DFT results

When Sr4Cu2O7 (space group C2/m) is calculated with HSE06 hybrid DFT, the computed band gap is 2.08 eV.
We ran r2SCAN meta-GGA on the (211) surface of GdNi7O12 (space group Im-3) and found that its surface energy is 1.52 J/m2.